First-principles data

- Mo₃Si [No. 223], Au impurity, chemical potentials bounded by the elemental phases or spontaneous vacancy formation, competing compounds not considered: PBEsol on r2SCAN geometries (remark: the same calculation in r2SCAN missed its lab check; this route is in doubt) Q (V_Mo mechanism, equilibrium, Mo-rich, from the most stable site) 6.20 eV, Q (V_Mo mechanism, equilibrium, Si-rich, from the most stable site) 3.73 eV